Calculated properties

Al(Me-amd)(CH3)2 adsorbed on Ru(0001), Me-amd: N,N'-dimethylacetamidinate by rev-vdW-DF2 (remark: a bond is so stretched that an adsorbate may be little more than its pieces; some starts fell apart, so it may be short-lived) → vibrational zero-point energy change accompanying adsorption -0.01 eV, net atoms-in-molecules (AIM) charge of the adsorbate 0.07 e, change in work function due to adsorption of one adsorbate per 1.02 nm² -1.44 eV, upper end of the adsorbate's harmonic vibrational spectrum 3042 cm⁻¹
gaseous HNiPr2⁺, doublet, cation of: diisopropylamine by ωB97X-D3(BJ) → lowest sum of Hirshfeld atomic charges over one CH3 group 0.11 e, most positive stockholder (Hirshfeld) charge on a single CH3 moiety 0.13 e, partial charge per CH group (Hirshfeld) 0.12 e, Hirshfeld charge of the NH group 0.29 e, minimum Hirshfeld spin population on a single CH3 group 0.02, highest integrated spin density on one CH3 moiety (Hirshfeld partitioning) 0.08
diamond cubic silicon, complex of C at an interstitial site and a substitutional Au dopant, charge 0, spin 3/2, about Cs symmetry, nucleus: Si with 4 Si at 2.32 to 2.36 Å, 3.39 Å from the atom with the most spin, mean of 2 alike by r²SCAN on HSE06 geometries (remark: a state with opposed spins is lower; the ground state is unsure) → net spin within the atom's Voronoi cell 0.075 electrons
amorphous InGaZnO4, Ga atom (bonded to 4 O; 3.37 Å from the defect) (the lower in coupling of 2 such) at interstitial H (charge -1; as a hydroxyl; nearest metals Ga at 2.5 Å, Ga at 2.5 Å, Zn at 2.6 Å, Zn at 3.0 Å and In at 3.3 Å) by DFT-r2SCAN (remark: such values missed their lab check; a learned potential made the glass; it may ionize in a larger cell; metals trap two of the electrons, and in HSE06 such forms are almost never as stable as charge +1; includes a lasting rearrangement of the glass) → C_Q (e²qQ/h) of ⁷¹Ga -21.9 MHz, ηQ 0.69
amorphous In-Ga-Zn-O (In:Ga:Zn = 2:1:1), Zn atom (neighbours O at 1.92, 1.93 and 1.96 Å; H at 1.64 Å; nearest metal Ga at 2.99 Å; 1.64 Å from the defect) at interstitial H (charge -1; as H on metal; nearest metals Zn at 1.6 Å, In at 1.8 Å, In at 3.2 Å, In at 3.4 Å and Ga at 3.5 Å) by DFT-r2SCAN (remark: not checked against measurements; a learned potential made the glass; usually not the lowest form at this charge; includes a lasting rearrangement of the glass; without the cell's charged background, about 0.2 eV higher per unit of positive charge; with the core hole its sign may differ) → Zn 1s binding energy shift in the initial-state approximation, relative to the Zn mean in the pristine film 0.15 eV, Zn 1s binding energy shift in the initial-state approximation, relative to the same atom without the defect 0.26 eV
ZB gallium arsenide, Er-for-Ga substitution, charge-neutral by DFT-r2SCAN → diagonal element of the isotropic on-site force-constant matrix of Er 10.9 eV/Å²
substitutional N on the O site in amorphous Ga-Zn-O (Ga:Zn = 1:5), fourfold O site in the pristine host with Ga at 1.82 Å and Zn at 1.96, 2.02 and 2.38 Å, EF = EC, ½N2 and ½O2 as references by HISS (remark: a learned potential made the glass; not checked against measurements, and a related check on crystals missed; a single hole may be bound too weakly; one site in one model) → defect formation energy, q = 0 4.41 eV
4H-silicon carbide, complex of a C vacancy defect and an As-for-Si substitution, hh configuration (C at an h site, Si at an h site), magnetic moment 1 μB in charge state +2 and 0 μB in charge state +1 by HISS (remark: such values missed their lab check) → Eem for electron capture at q = +2 (vertical, if radiative) 1.99 eV, vertical photoionisation energy for electron release from charge state +1 2.98 eV, vertical optical emission energy, defect to valence band, charge +1 before capture 0.70 eV, vertical hole photoionization energy of the defect in charge state +2 1.69 eV
clean C54-TiSi2(001) surface, bis(acetylacetonato)dicarbonylruthenium adsorbed, 1.57 nm² supercell by transition-state theory on r²SCAN+rVV10 (remark: not checked against measurements; a lower, reacted state exists; includes a rearrangement of the surface; the adsorbed molecule has a nearly broken bond; the slab has a lower form) → Ea(molecular desorption, 250 °C) in the Arrhenius rate law 4.55 eV, lg(A/s⁻¹) for desorption of the undissociated molecule, T = 250 °C 22.3, log10 of the molecular desorption rate constant in s⁻¹ at 150 °C -31.9, log10 of the molecular desorption rate constant in s⁻¹ at 250 °C -21.5, log10 of the molecular desorption rate constant in s⁻¹ at 350 °C -14.5, log10 of the molecular desorption rate constant in s⁻¹ at 450 °C -9.5
an antiparallel bilayer of HfSe2 with its upper layer shifted 5/12 of the cell's long diagonal from AbC CbA stacking, under a vertical pressure of 1 GPa, sites lettered from the bottom, anions in capitals, AbC AcB is at 1/3 by r²SCAN+rVV10 (remark: not checked against measurements) → relative stacking energy (enthalpy) with AbC AcB set to zero 10.77 meV per unit cell, distance from the top atomic plane of the lower layer to the bottom atomic plane of the upper layer 3.102 Å, Δφ (electrostatic potential in vacuum, above minus below) 48.7 mV
polar orthorhombic (Pca21) HfO2 with Al on 6.25% of the cation sites and compensating vacancies on 1.56% of the O sites, stress-free, one quasi-random Hf30Al2O63 cell, single domain, axis 1 the long one and 3 along the polarization as counted from fluorite by DFT-r2SCAN (remark: not checked against measurements) → elastic modulus C44 77 GPa, elastic modulus C55 61 GPa, elastic modulus C66 103 GPa
wz-CoO(0001) with 5.7 bridging OH nm⁻², as a model of the native oxide on cobalt, full inhibitor layer of (dimethylamino)trimethylsilane (bound by SiMe3(NMe2) + H* → SiC3H9* + C2H7N), 1.40 nm² surface unit cell, packing density 2.8 molecules/nm² by rev-vdW-DF2//r²SCAN+rVV10 (remark: r2SCAN+rVV10 missed its lab check on layers' densities and losses; this layer may not form; this method nearly closes the oxide's gap) → average ΔE of reaction per molecule -0.85 eV, energy change on re-adsorption of the most loosely bound inhibitor molecule -1.05 eV
Cu (Fm-3m), Zr on Cu's site at the top of the slip by 1/6[11-2] on (111) by PBEsol on r²SCAN geometries (remark: not checked against measurements) → segregation energy at the site closest to the fault plane (negative = bound) -0.141 eV
aqueous reaction Si(NH2)2NH(SiH2NH)2 (ring cluster model of silicon nitride) + HF2⁻ with Si–N cleavage at Si(NH2)2-NH, 3 additional explicit water molecules, 1 M etchant, associative mechanism by ωB97M-V/C-PCM//B3LYP-D4 (remark: this method missed its lab check; in ωB97M-V/SMD it lies below a neighboring minimum, so is no barrier from that side) → G(TS2) − G(separated reactants) for H transfer at 25 °C 50.7 kJ/mol, relative Gibbs energy of the third transition state (hydrogen transfer, 25 °C, separated reactants = 0) 49.5 kJ/mol
Mo (Im-3m), adsorbed atomic H on the (110) surface, unreconstructed, with the step along [1-11], on the vicinal (5 4 -1) surface with terraces 11.5 Å wide, one H per 8.1 Å of step, with H at the step, bonded to 2 Mo of the step's edge by RPBE on rescaled PBEsol geometries (remark: not checked against measurements) → relative energy ΔE with respect to the most favorable terrace site -0.10 eV
monoclinic ZrO2 (P21/c), interstitial W by r²SCAN with HSE06 band edges (remark: a lower state may be missing; spin-orbit coupling matters here, and is left out; less sure for a partly filled d or f shell; an unsure finite-size correction; the host's gap may be too narrow) → (+6/+5) CTL above the VBM 1.17 eV, (+6/+5) CTL below the CBM 4.04 eV, (+5/+4) CTL above the VBM 1.94 eV, (+5/+4) CTL below the CBM 3.26 eV, (+4/+3) CTL above the VBM 2.38 eV, (+4/+3) CTL below the CBM 2.83 eV
amorphous In-Zn mixed oxide with a molar In-to-Zn ratio of 1:1, O atom (bonded to 3 In and 1 Zn; 3.52 Å from the defect) at an O vacancy holding two H (charge +2; as one H on metal and a hydroxyl; the missing O was bonded to 4 In; nearest metals In at 2.0 Å, In at 2.1 Å, In at 2.4 Å, In at 2.6 Å and In at 3.5 Å) by DFT-r2SCAN (remark: not checked against measurements; a learned potential made the glass; without the cell's charged background, about 0.2 eV higher per unit of positive charge; with the core hole its sign may differ) → O 1s binding energy shift in the initial-state approximation, relative to the O mean in the pristine film -0.17 eV, O 1s binding energy shift in the initial-state approximation, relative to the same atom without the defect 0.09 eV
Pca2₁ HfO2 with Ce on 6.25% of cation sites, the dopants filling neighbouring cation planes one after another along b, stress: 0, cell: Hf30Ce2O64, polarization switching: homogeneous, path: via tetragonal by HSE06 on r²SCAN+rVV10 geometries (remark: not checked against measurements) → transition-state energy for polarization switching, relative to the initial polar state 68.6 meV per formula unit
gaseous TeOF4⁻, doublet, anion of: tetrafluorooxotellurium by ωB97X-D3(BJ) → zero-point energy EZP 0.273 eV, minimum harmonic frequency ω_min 120 cm⁻¹, highest normal-mode frequency (harmonic) 913 cm⁻¹
adlayer of acac on Al-terminated RuAl(100), 1.07 nm² cell, acac: acetylacetonate by optB88-vdW//rev-vdW-DF2 (remark: not checked against measurements) → average formation energy ΔE_form per adsorbed species at 0.9 adsorbates/nm², with gaseous CH4, H2O and H2 as references 2.52 eV, average formation energy ΔE_form per adsorbed species at 2.8 adsorbates/nm², with gaseous CH4, H2O and H2 as references 2.36 eV, average formation energy ΔE_form per adsorbed species at 3.7 adsorbates/nm², with gaseous CH4, H2O and H2 as references 2.84 eV
gas-phase reaction InH2(NH2) → InH + NH3 by ωB97M-V//PBE0-D3(BJ) (remark: not checked against measurements) → one-step enthalpy of the transition state relative to the reactants at 298 K 219.1 kJ/mol, one-step free-energy barrier, ΔG‡, at T = 298 K and p = 1 bar 218 kJ/mol, one-step free-energy barrier, ΔG‡, at T = 500 K and p = 1 bar 218 kJ/mol, one-step free-energy barrier, ΔG‡, at T = 700 K and p = 1 bar 218 kJ/mol
reaction 3 Rh(acac)3(g) + 4/3 Si3H8(g) → Rh3Si4(s) + 9 CH3CCH(g) + 63/8 CH2CO(g) + 9/4 CO2(g) + 16/3 H2(g) + 45/8 H2O(g), acac: acetylacetonate by ωB97M-V with measured sublimation enthalpies and rev-vdW-DF2's formation energy of the solid (remark: this method missed its lab check) → enthalpy change of the reaction at 298 K 17.41 eV
Cr on W's site beside O on Se's site in free-standing monolayer 2H-WSe2 by DFT-HSE06 (remark: may be a broken-symmetry spin state; such sites, shapes and spins missed their lab check) → total magnetic moment (spin only) in charge state 0 0.0 Bohr magnetons, total magnetic moment (spin only) in charge state -1 1 Bohr magnetons
h-BN (P63/mmc), interstitial Pt, with the pure elements as reservoirs by r²SCAN+rVV10 with HSE06 band edges (remark: a lower state may be missing; not checked against measurements) → defect formation energy E^f for a mid-gap Fermi level 4.06 eV, favoured charge state with the Fermi energy at the middle of the band gap 0.00 e